Task: estimate the ωB97X-D3(BJ) result for gaseous FeI2(CO)⁺ (quartet, rearranged, cation of: carbonyldiiodoiron).
Answer: d_min(Fe–I) 2.478 Å and Fe–C separation 2.102 Å